Simulation summary

- hydrogen-free silicon oxycarbide glass with 9 atomic percent carbon (simulated as Si42C10O64), reaction Si-C + CH3OH → Si-OCH3 + H-C of one molecule with one Si-C bond, mean over 3 typical bonds: PBE0-D3(BJ) on r2SCAN+rVV10 geometries (remark: barely checked against measurements; the glass is a bond-switching model; probably about 0.2 eV too low, to judge by coupled cluster on molecules) reaction barrier measured from the free molecule and the empty glass 2.77 eV
- Si28B6P4O75 model of BPSG with three B and two P for every 14 Si, reaction B-O + HBr → B-Br + H-O of one molecule with one B-O bond, lowest found in a search over such bonds: rev-vdW-DF2 on r2SCAN+rVV10 geometries (remark: barely checked against measurements; the glass is a bond-switching model; probably about 0.2 eV too low, to judge by coupled cluster on molecules; the attacked bond doesn't fully break) reaction barrier measured from the free molecule and the empty glass 0.70 eV
- amorphous-phase Al3O3N, reaction Al-O + NH3 → Al-NH2 + H-O of one molecule with one Al-O bond, lowest found in a search over such bonds: r2SCAN+rVV10 (remark: barely checked against measurements; a learned potential made the glass; probably about 0.2 eV too low, to judge by coupled cluster on molecules; the search is unsure in glasses with a metal; the attacked bond doesn't fully break; a higher saddle may lie on the way) reaction barrier measured from the free molecule and the empty glass 0.99 eV
- amorphous Al2SiO5, reaction Si-O + H2 → Si-H + H-O of one molecule with one Si-O bond, at one 1.57 Å bond picked for a low transition state, with the attacked Si bonded to 4 O, and the leaving O to 1 Si and 1 Al at an angle of 121° to the bond: rev-vdW-DF2 on r2SCAN+rVV10 geometries (remark: barely checked against measurements; a learned potential made the glass; other bonds change too; probably about 0.2 eV too low, to judge by coupled cluster on molecules; the search is unsure in glasses with a metal; the attacked bond doesn't fully break) reaction barrier measured from the free molecule and the empty glass 1.71 eV, activation energy E_a from the lowest-energy pre-reaction state at the bond 1.52 eV
- a-SiOₓ (x = 1.75, Si40O70 model), reaction Si-Si + HBr → Si-Br + H-Si of one molecule with one Si-Si bond, mean over 3 typical bonds: rev-vdW-DF2 on r2SCAN+rVV10 geometries (remark: barely checked against measurements; the glass is a bond-switching model; probably about 0.2 eV too low, to judge by coupled cluster on molecules; many such bonds gave no path) reaction barrier measured from the free molecule and the empty glass 2.15 eV, activation energy E_a from the lowest-energy pre-reaction state at the bond 1.49 eV
- amorphous-phase Hf2Si2O5N2, reaction Hf-O + H2 → Hf-H + H-O of one molecule with one Hf-O bond, at one 1.96 Å bond picked for a low transition state, with the attacked Hf bonded to 4 O and 2 N, and the leaving O to 1 Si and 1 Hf at an angle of 131° to the bond: PBE0-D3(BJ) on r2SCAN+rVV10 geometries (remark: barely checked against measurements; a learned potential made the glass; probably about 0.2 eV too low, to judge by coupled cluster on molecules; the search is unsure in glasses with a metal; the attacked bond doesn't fully break) reaction barrier measured from the free molecule and the empty glass 0.88 eV, activation energy E_a from the lowest-energy pre-reaction state at the bond 0.69 eV
- organosilicate glass (SiCOH) with one methyl group to three Si (modelled as Si30C10O55H30), reaction Si-CH3 + H2S → Si-SH + CH4 of one molecule with one Si-CH3 bond, mean over 3 typical bonds: PBE0-D3(BJ) on r2SCAN+rVV10 geometries (remark: barely checked against measurements; the glass is a bond-switching model; probably about 0.2 eV too low, to judge by coupled cluster on molecules; at some sites the saddle has a second imaginary mode) reaction barrier measured from the free molecule and the empty glass 2.38 eV, activation energy E_a from the lowest-energy pre-reaction state at the bond 2.81 eV
- InF3(01-12), ligand transfer F* + Ga(CH3)3 → CH3* + GaF(CH3)2, which hands CH3 to a top In atom (originally bonded to 6 F), 1.17 nm² cell: RPBE//r2SCAN+rVV10 (remark: r2SCAN+rVV10 missed its lab check on barriers; a higher saddle may lie on the way; the barrier may be largely the molecule's release from another site; the saddle may be that of another motion) E_TS relative to the separated reactants 0.30 eV, reverse activation barrier relative to the adsorbed products 0.51 eV
- amorphous La2Si2O7, reaction La-O + CH3OH → La-OCH3 + H-O of one molecule with one La-O bond, at one 2.64 Å bond picked as typical, with the attacked La bonded to 8 O, and the leaving O to 1 Si and 3 La at angles of 94°, 98° and 113° to the bond: r2SCAN+rVV10 (remark: barely checked against measurements; a learned potential made the glass; other bonds change too; probably about 0.2 eV too low, to judge by coupled cluster on molecules; the search is unsure in glasses with a metal) reaction barrier measured from the free molecule and the empty glass 1.83 eV, activation energy E_a from the lowest-energy pre-reaction state at the bond 1.14 eV
- reduced-density amorphous SiO2, reaction Si-O + NH3 → Si-NH2 + H-O of one molecule with one Si-O bond, at one 1.61 Å bond picked as typical, with the attacked Si bonded to 4 O, and the leaving O to 2 Si at an angle of 146° to the bond: r2SCAN on r2SCAN+rVV10 geometries (remark: barely checked against measurements; the glass is a bond-switching model; probably about 0.2 eV too low, to judge by coupled cluster on molecules) reaction barrier measured from the free molecule and the empty glass 1.90 eV
- amorphous Si3N4 with 4.3 F and 4.3 NH per nm², etch step (*N)SiF3 + Cl(g) → *N• + SiClF3(g) (Cl• breaking the last Si-N back bond, from the Si side; once the site has reacted with 2 HF), at a site where one Si atom starts bonded to F at 1.57, F at 1.58, F at 1.58, N at 1.67 Å, 1.16 nm² cell: rev-vdW-DF2//r2SCAN+rVV10 (remark: r2SCAN+rVV10 missed its lab check on barriers; a higher saddle may lie on the way; its edge-sharing tetrahedra may be unusually reactive; one patch of a glass that a learned potential made; one site of one small amorphous model; semilocal DFT tends to lower or remove radicals' barriers; the surface is metastable, as it has a lower form; without the halogen atom's spin-orbit coupling) E_TS relative to the separated reactants -0.15 eV
- amorphous ZnSnO3, reaction Zn-O + NH3 → Zn-NH2 + H-O of one molecule with one Zn-O bond, at one 2.1 Å bond picked as typical, with the attacked Zn bonded to 6 O, and the leaving O to 3 Zn and 1 Sn at angles of 89°, 107° and 148° to the bond: r2SCAN on r2SCAN+rVV10 geometries (remark: barely checked against measurements; a learned potential made the glass; other bonds change too; probably about 0.2 eV too low, to judge by coupled cluster on molecules; the search is unsure in glasses with a metal; the energy may include a settling of the glass) reaction barrier measured from the free molecule and the empty glass 1.96 eV
- a-SiOCN (11 at.% H, Si40O40N18C10H14 supercell), reaction Si-O + HBr → Si-Br + H-O of one molecule with one Si-O bond, lowest found in a search over such bonds: r2SCAN on r2SCAN+rVV10 geometries (remark: barely checked against measurements; the glass is a bond-switching model; probably about 0.2 eV too low, to judge by coupled cluster on molecules) reaction barrier measured from the free molecule and the empty glass 0.64 eV
- hydrogen-containing amorphous carbon (36 at.% H, cell formula C96H54), reaction C-C + HBr → C-Br + H-C of one molecule with one C-C bond, at one 1.58 Å bond picked for a low transition state, with the attacked C bonded to 4 C, and the leaving C to 1 H and 2 C at angles of 110° and 125° to the bond: r2SCAN on r2SCAN+rVV10 geometries (remark: barely checked against measurements; the glass is a bond-switching model; probably about 0.2 eV too low, to judge by coupled cluster on molecules; a higher saddle may lie on the way) reaction barrier measured from the free molecule and the empty glass 0.68 eV
- amorphous-phase HfSiO4, reaction Si-O + NH3 → Si-NH2 + H-O of one molecule with one Si-O bond, at one 1.62 Å bond picked as typical, with the attacked Si bonded to 4 O, and the leaving O to 2 Si at an angle of 138° to the bond: r2SCAN on r2SCAN+rVV10 geometries (remark: barely checked against measurements; a learned potential made the glass; other bonds change too; probably about 0.2 eV too low, to judge by coupled cluster on molecules; the search is unsure in glasses with a metal) reaction barrier measured from the free molecule and the empty glass 2.55 eV
- amorphous-phase InGaZnO4, reaction Ga-O + H2O → Ga-OH + H-O of one molecule with one Ga-O bond, lowest found in a search over such bonds: PBE0-D3(BJ) on r2SCAN+rVV10 geometries (remark: barely checked against measurements; a learned potential made the glass; probably about 0.2 eV too low, to judge by coupled cluster on molecules; the search is unsure in glasses with a metal; the molecule may have easier ways to react; a higher saddle may lie on the way) reaction barrier measured from the free molecule and the empty glass -0.18 eV